DFT results

Pd3Pb2P (P4132)
functional: r2SCAN
magnetic moment: 0.0 Bohr magnetons per atom

lautite (CuAsS) (Pnma)
functional: r²SCAN+rVV10
magnetic moment: 0.0 Bohr magnetons per atom

GeSe₂ (germanium diselenide) (Ibam, no. 72)
functional: r²SCAN+rVV10
magnetic moment: 0.0 Bohr magnetons per atom

Y₃NiSn₃ (C2/m, no. 12)
functional: r2SCAN
magnetic moment: 0.0 Bohr magnetons per atom

MgGeAs2 (I-42d)
functional: r²SCANh
magnetic moment: 0.0 Bohr magnetons per atom

InGaS₃ (P6₁, no. 169)
functional: r²SCANh
magnetic moment: 0.0 Bohr magnetons per atom

La₄Te₃S (Pm3̄m, no. 221)
functional: r²SCAN+rVV10
magnetic moment: 0.0 Bohr magnetons per atom

γ-potassium nitrate
functional: rev-vdW-DF2
magnetic moment: 0.0 Bohr magnetons per atom